Task: estimate the DFT-HSE06 result for an O vacancy with Mg in place of Hf beside it near the interface of amorphous HfO2 on amorphous SiO2 (d_int = 0.3 Å (in a-HfO₂, from interface #1)) (remark: one site in one model; a metastable level; this method missed its lab check).
Answer: Fermi level above the amorphous HfO₂ VBM at which charge states -1 and -2 have equal formation energy 3.60 eV